First-principles data

ZnCd2HgS3Se in Pm was studied in PBEsol, where its electron effective mass m* equals 0.07 m_0. BaPdTe in F-43m was studied in PBEsol, where its electron effective mass m* equals 0.09 m_0. Within LDA, LuGa2AlO6 in R-3 is found to have an electron effective mass m* of 0.35 m_0. Within AK13, MgZnSeTe in Cc is found to have an electron effective mass m* of 0.31 m_0.